First-principles data

* amorphous InGaZnO₄ (a-InGaZnO₄), O atom (bonded to 2 In and 1 Ga; 3.08 Å from the defect) at interstitial H (charge -1; as H on metal; nearest metals Zn at 1.7 Å, Ga at 1.7 Å, Ga at 3.1 Å, In at 3.4 Å and In at 3.4 Å): HSE06 on r²SCAN geometries (remark: such values missed their lab check; a learned potential made the glass; usually not the lowest form at this charge; includes a lasting rearrangement of the glass) quadrupole coupling C_Q of ¹⁷O 6.06 MHz